Simulation summary

the Sr-Mg-Pt-Al compound Sr₂MgPt₄Al₃ (P4̄m2, tetragonal) was studied in DFT-r2SCAN, where its states at the Fermi level per eV per atom of its element (Sr 4d) equals 0.35, its states at the Fermi level per eV per atom of its element (Pt 5d) equals 0.24 and its states at the Fermi level per eV per atom of its element (Al 3p) equals 0.47. As measured, MnF3 (monoclinic, C2/c) has an ordered moment of 4 μB (for Mn, 4.2 K). Within DFT-HSE06, MnF₃ (manganese fluoride) (P2₁/c, monoclinic) is found to have a sizes of the largest moments within atomic spheres (Mn) of 3.29 μB. Within DFT-r2SCAN, CaAg2Sb2 (Cmcm) is found to have an interband ε2 (3 eV) of 9.5 and an interband ε2 (5 eV) of 5.5. Within DFT-r2SCAN, RbNi(CN)₂Cl (I4/mmm, tetragonal) is found to have a quadrupole coupling size (Cl) of 16.0 MHz and a highest NQR line (Cl) of 8.00 MHz. Within DFT-r2SCAN, Sr2CuAu4Zn3 (P-4m2) is found to have an interband ε2 (3 eV) of 5.3 and an interband ε2 (5 eV) of 4.3. Within DFT-r2SCAN, RbVO₂(SO₄) (P2₁2₁2₁, orthorhombic) is found to have a gap slope with pressure of 32.1 meV/GPa, a theoretical gap slope with log volume of -0.85 eV, a theoretical least direct gap slope with log volume of -0.85 eV and a hydrostatic bulk modulus of 26.5 GPa. Within r²SCAN+rVV10, Ba₂AlZrS₅ (barium aluminum zirconium sulfide) (Cmc2₁, orthorhombic) is found to have a volume of 25 Å³ per atom. Within DFT-r2SCAN, Co₂RhS₄ (cobalt rhodium sulfide) (C2/m, monoclinic) is found to have a nearest neighbours (Co–S) of 2.20 Å and a nearest neighbours (Rh–S) of 2.39 Å. Within DFT-r2SCAN, the Fe-Pd-Bi compound Fe₂Pd₈Bi (C2/m, monoclinic) is found to have a states at Fermi level with spin-orbit coupling of 0.54 per eV per atom. Within r²SCAN+rVV10, AlCr₂Te₄ (aluminum chromium telluride) (Fd3̄m, cubic) is found to have a volume of 27 Å³ per atom. the Ta-Rh-Ir-Pt compound TaRhIrPt (Pmmm, orthorhombic) was studied in DFT-r2SCAN, where its wavelength (dip in reflectance) equals 740 nm and its reflectance (dip in reflectance) equals 50 %. Within DFT-r2SCAN, the Ba-Ag-In-Sn compound Ba₂Ag₄In₃Sn (P4̄m2, tetragonal) is found to have a states at the Fermi level per eV per atom of its element (Ba 5d) of 0.70, a states at the Fermi level per eV per atom of its element (Ag 4d) of 0.067, a states at the Fermi level per eV per atom of its element (In 5s) of 0.063, a states at the Fermi level per eV per atom of its element (In 5p) of 0.87, a states at the Fermi level per eV per atom of its element (Sn 5s) of 0.057 and a states at the Fermi level per eV per atom of its element (Sn 5p) of 0.48. Within DFT-HSE06, K4CeAc3O8 (R-3m) is found to have a sizes of the largest moments within atomic spheres (Ce) of 0.94 μB. TlYMo₂O₈ (thallium yttrium molybdenum oxide) (P3̄m1, trigonal) was studied in DFT-r2SCAN, where its quadrupole coupling size (Mo) equals 0.516 MHz and its highest NQR line (Mo) equals 0.155 MHz. The 119Sn nuclear gamma resonance (NGR) spectrum of Y-Co-Al-Sn compound Y₂Co₂AlSn₃ (Cm, monoclinic) was studied in DFT-r2SCAN, where its mean isomer shift against CaSnO3 or SnO2 equals 1.68 mm/s. the La-Au-Bi compound LaAu₁₀Bi (Pmmm, orthorhombic) was studied in DFT-r2SCAN, where its reflectance (450 nm) equals 49 %, its reflectance (550 nm) equals 55 %, its reflectance (633 nm) equals 59 % and its reflectance (650 nm) equals 61 %.